Calculated properties

Compound & Symmetry & Method & Electron Frohlich coupling & Electron polaron binding [meV] & Electron polaron mass [m_e] & Hole Frohlich coupling & Hole polaron binding [meV] & Hole polaron mass [m_e] \\
\hline
CaY2O4 & Fd-3m & DFT-r2SCAN & 2.48 & 180 & 1.2 & 4.26 & 318 & 6.2 \\